Simulation summary

Cs4SrSn3Se9 (R3), neutral O interstitial, 34-atom cell by HSE06 => computed maximum bandgap in the neighbourhood of the Fermi energy 2.549 eV, computed HOMO-LUMO gap 2.549 eV
Mg$_2$BaSb$_2$ (No. 15) by rMGGAC => computed maximum bandgap in the neighbourhood of the Fermi energy 1.809 eV, computed HOMO-LUMO gap 1.809 eV